Crystal; System; Method; Remark; Bader charge on Ru in the ground state [e]; Q_Bader of Ru (final state, incl. core-hole charge) [e]
H/Ru(0001) (1 ML, fcc hollow); "surface Ru atom (bonded to H and 12 Ru; 2.1 Å below the adsorbate-free surface's top heavy atom; one of 3 alike) beside intact adsorbed SiH2(NHtBu)2, surface coverage 0.63 nm⁻²"; r2SCAN on r2SCAN+rVV10 geometries; at best metastable, as a reacted form is lower; 0.04; -0.26